Simulation summary

* Mo2ZrS3Te3 (P3m1): DFT-LDA calculated band gap 0.00 eV
* ordered Mg0.25Cd0.75Te (R3m): HSE06 hybrid DFT calculated band gap 1.82 eV
* Ba3Ca3SeS5 (Cm): HSE06 hybrid DFT calculated band gap 3.01 eV
* barium titanium manganese selenide Ba2TiMnSe6 (P-3m1), (0001) plane strained biaxially by +2.25%: GGA-PBEsol (remark: not the ground state) calculated band gap 0.00 eV